Computed values

Q: What does optB88-vdW give for ZnSn3O4 (#99)?
A: The volume is 18.2 Å³ per atom.

Task: estimate the r2SCAN result for B4P2AsSb (#25) (uniaxial strain ∥ [001]: +2%, transverse dimensions constant).
Answer: lowest optical phonon at the zone centre (negative if imaginary) 140.0 cm⁻¹